Calculated properties

sodium zirconium vanadium fluoride NaZr2VF11 (space group C2/m, #12), sulfur at the fluorine position (S_F) (site 4 of 5), 1 out of 22 by hybrid DFT (HSE06) (remark: doubtful: it includes the strain energy of another functional's geometry) -> ΔE_sub 5.25 eV